Cu4NiAgAl6 (space group I4/mmm) / DFT-PBEsol (remark: doubtful: the cell and its end members may not have kept one structure) / energy of mixing from Cu2NiAl3 and Cu2AgAl3 in the P4/mmm structure 31.21 meV/atom